Crystal	Space group	System	Functional	Remark	Result	lab value
orthorhombic tantalum titanium niobium silicide TaTi2NbSi8	Amm2	-	r2SCAN meta-GGA	doubtful: it includes the strain energy of another functional's geometry	formation enthalpy -0.4 eV atom⁻¹	-
monoclinic tantalum niobium molybdenum carbide Ta4NbMo3C4	Pm	-	r2SCAN meta-GGA	-	calculated energy gap 0.0 eV	-
MoSSe	-	ultrathin sheet, in-plane εxx = εyy = -2%	Stillinger-Weber (force field)	-	frequency of the lowest Γ-point optical mode (negative values denote imaginary frequencies) 202.3 cm^-1	-
tetragonal Fe-Cu compound Fe3Cu5	P4mm	-	DFT (PBEsol)	-	DOS within ~0.2 eV of EF 0.679 states/eV per atom; spin polarisation near the Fermi level -43.01 %; maximum site-projected spin moment 2.464 μ_B	-
monoclinic hafnium titanium iridium silicide Hf2Ti5IrSi8	Pm	(010) in-plane biaxial strain of +2.4%	r2SCAN meta-GGA	-	calculated energy gap 0.0 eV	-
orthorhombic cesium gold selenide CsAuSe	Cmcm	uniaxial strain ∥ [100]: +3.6%, transverse dimensions constant	HSE06@PBE	-	calculated lowest direct band-gap energy E_dir 2.732 eV	-
ZnAl2SiO6	P-3m1	at 3 GPa	PBE+D3(BJ)	-	atomic volume 10 Å³ per atom	-
cubic TlSe (thallium monoselenide)	Pm-3m	-	LDA (VWN)	-	DOS within ~0.2 eV of EF 0.930 states/eV per atom; ⟨vF⟩ 5.000 10⁵ m/s	-
Ba2TiSiO6	Fm-3m	-	PW91	-	formation enthalpy -3.0 eV atom⁻¹	-
CdHg3S2Se2	P3m1	at 8 GPa	Stillinger-Weber (force field)	-	atomic volume 24 Å³ per atom	-
tetragonal ScTaO4 (scandium orthotantalate)	P-4m2	-	GW (G₀W₀@PBE)	-	calculated lowest direct band-gap energy E_dir 4.242 eV	-
monoclinic ordered Si0.5Sn0.5	Cm	(001) in-plane biaxial strain of +3%	DFT (PBEsol)	-	out-of-plane strain normal to (001) -3.857 %	-
trigonal ordered ZnS0.625Se0.375	P3m1	-	DFT (PBEsol)	-	static k value 9	-
BiSb5Te6	P3m1	+1% uniaxial strain along [11-20]	PET-OMAD-S+D3(BJ) (machine-learned potential)	-	E_strain 0.232 meV per atom; σ (uniaxial, tension positive) 0.245 GPa	-
tetragonal AsIn4P2Sb	P-4m2	(001) in-plane biaxial strain of -0.75%	DFT (PBEsol)	-	out-of-plane strain normal to (001) 0.824 %	-
trigonal As4BGa2In	P3m1	-	PET-OMat-S (machine-learned potential)	-	atomic volume 23 Å³ per atom	-
MgHfO3	C2/m	-	DFT (PBE)	doubtful	formation enthalpy -3.0 eV atom⁻¹	-
B2NP	P-6m2	at 4 GPa	r2SCAN+D3(BJ)	-	relative change in volume ΔV/V0 -9.800 %	-
tetragonal titanium mercury carbide Ti2HgC2	P4mm	uniaxial strain ∥ [110]: +1.5%, transverse dimensions constant	DFT (PBE)	-	calculated energy gap 0.0 eV	-
CuPt-ordered InGaSb2	R3m	-	MACE-MPA-0 (machine-learned potential)	-	atomic volume 33 Å³ per atom	-
NaMgHBr2	Pmmm	at 0.5 GPa	DFT (PBEsol)	-	atomic volume 20 Å³ per atom	-
Al3PAs2	P3m1	-	DFT (PBEsol)	-	formation enthalpy -0.5 eV atom⁻¹	-
BaSrNb2O6	P4/mmm	at 10 GPa	DFT (PBEsol)	-	DOS within ~0.2 eV of EF 0.235 states/eV per atom	-
tetragonal ZrGeO4 (zirconium orthogermanate)	I-4m2	-	r2SCAN meta-GGA	-	bulk modulus 189 GPa	ZrGeO4 (I41/a): bulk modulus 238 GPa